Computed values

Formula & Symmetry & Case & Functional & Remark & Result \\
\hline
GaAuSr & Pnma & - & DFT-r2SCAN & - & DOS near EF (about ±0.4 eV) 0.513 states/eV per atom \\
B2Sb4N3P3 & P3m1 & - & r2SCAN+rVV10 & - & DOS near EF (about ±0.4 eV) 0.291 states/eV per atom \\
TaMoRh2 & P4/mmm & at 7.5 GPa & DFT-r2SCAN & - & DOS near EF (about ±0.4 eV) 0.655 states/eV per atom \\
Cu6Ba3SiGe2 & C2/m & C2/m-type order, 67% pairs of dissimilar atoms & DFT-r2SCAN & - & DOS near EF (about ±0.4 eV) 0.404 states/eV per atom \\
Rh6PdCu & C2/m & -0.75% biaxial strain in the (001) plane & DFT-PBEsol & - & DOS near EF (about ±0.4 eV) 1.318 states/eV per atom; energy difference ΔE with respect to the unstrained lattice 2.059 meV per atom; mean in-plane stress σ∥ (positive = tensile) -3.410 GPa \\
PtNiTe10 & C2/m & under biaxial strain of -2% in the (001) plane & DFT-PBEsol & - & DOS near EF (about ±0.4 eV) 0.427 states/eV per atom; energy difference ΔE with respect to the unstrained lattice 6.151 meV per atom; mean in-plane stress σ∥ (positive = tensile) -1.883 GPa \\
Cr6SnSi & P-3 & - & DFT-r2SCAN & doubtful & DOS near EF (about ±0.4 eV) 0.778 states/eV per atom; E − E(Pm-3 ordering) -18.43 meV per atom \\
Sr2Mg2ZnHg3Si4 & Cm & - & DFT-r2SCAN & - & DOS near EF (about ±0.4 eV) 0.156 states/eV per atom; Hill shear modulus 23.98 GPa; modulus of elasticity (Hill average) 63.08 GPa; ν (Hill average) 0.315; polycrystalline longitudinal elastic wave velocity vl 3.759 km/s; speed of sound (shear waves, polycrystal) 1.952 km/s \\
GePb11 & P31m & - & revTPSS & - & DOS near EF (about ±0.4 eV) 0.413 states/eV per atom \\
Ni7AuAl4 & Pm & - & DFT-HSE06 & - & DOS near EF (about ±0.4 eV) 0.329 states/eV per atom \\
In5Pt2Nb4 & P2/m & - & vdW-DF2 & - & DOS near EF (about ±0.4 eV) 0.576 states/eV per atom \\
ordered WSe1.6Te0.4 & P3m1 & - & rMS-RPBEl & - & DOS near EF (about ±0.4 eV) 0.417 states/eV per atom \\
Co8W2TiTa & P3m1 & - & vdW-DF-cx & - & DOS near EF (about ±0.4 eV) 1.483 states/eV per atom \\
Al7Co2Mn2 & C2/m & under biaxial strain of -2% in the (001) plane & DFT-r2SCAN & - & DOS near EF (about ±0.4 eV) 0.377 states/eV per atom; DOS spin polarization near EF -16.84 %; maximum site-projected spin moment 2.546 μB; energy difference ΔE with respect to the unstrained lattice 9.923 meV per atom; mean in-plane stress σ∥ (positive = tensile) -5.924 GPa \\
Sr3HfFeRuO9 & P3m1 & - & DFT-PBEsol & - & DOS near EF (about ±0.4 eV) 0.281 states/eV per atom; DOS spin polarization near EF -35.58 %; maximum site-projected spin moment 1.410 μB \\
Y3ScPt4Ag4 & Cm & +2.4% uniaxial strain along [100] & DFT-HSE06 & - & DOS near EF (about ±0.4 eV) 0.394 states/eV per atom; energy difference ΔE with respect to the unstrained lattice 2.537 meV per atom; axial stress under uniaxial loading (tensile positive) 1.826 GPa \\